Simulation summary

Fr2 Hg1 Li2 Se4 Zn1 [C222, #21] was studied in PET-MAD-S 1.6 (machine-learned potential), where its polycrystalline transverse sound velocity equals 1.723 km s⁻¹ and its Debye temperature ΘD from the average sound velocity equals 185.1 K.